{"compound": "Ca2Co3O8", "space_group": "P63mc", "method": "r2SCAN+U", "average atomic basin volume of calcium from Bader analysis [Å3]": 12.7, "average atomic basin volume of cobalt from Bader analysis [Å3]": 7.0, "average atomic basin volume of oxygen from Bader analysis [Å3]": 13.0}
{"compound": "tetragonal AgLa2", "space_group": "#140", "method": "r2SCAN meta-GGA", "average atomic basin volume of lanthanum from Bader analysis [Å3]": 31.9, "average atomic basin volume of silver from Bader analysis [Å3]": 28.3}
{"compound": "NaCl-type BiY", "method": "r2SCAN+rVV10", "average atomic basin volume of yttrium from Bader analysis [Å3]": 17.5, "average atomic basin volume of bismuth from Bader analysis [Å3]": 44.8}
{"compound": "rhombohedral InBiS2", "space_group": "#166", "method": "r2SCAN+rVV10", "average atomic basin volume of bismuth from Bader analysis [Å3]": 34.3, "average atomic basin volume of indium from Bader analysis [Å3]": 14.5, "average atomic basin volume of sulfur from Bader analysis [Å3]": 26.3}